First-principles data

With r2SCAN+rVV10, we obtain for AgAlZn$_2$ (space group R$\bar{3}$m) a net magnetic moment of 0.0 μB/atom.
With r2SCAN meta-GGA, we obtain for double perovskite CaO$_6$Sr$_2$U a net magnetic moment of 0.0 μB/atom.
With r2SCAN meta-GGA, we obtain for S$_3$Sc$_2$Y (space group P$\bar{3}$m1) a net magnetic moment of 0.0 μB/atom.
Calculations on Sc5N4 (space group C2/m) with r2SCAN meta-GGA yield a net magnetic moment of 0.0 μB/atom.